Simulation summary

r2SCAN predicts that CaPd2Au3 (P6/mmm, No. 191) has a net magnetic moment μ of 0.00 μB per atom.
r2SCAN predicts that a dilute In dopant in Co7NiSi16 (Fm-3m, No. 225) has an enthalpy of solution of In of 1.72 eV, an enthalpy of solution of In at saturation of 1.72 eV and a change in supercell volume due to one In atom of 10.6 Å3.